Simulation summary

We ran MS2 on Sr2PtSe [P4/mmm] and found that its calculated bandgap energy is 1.24 eV.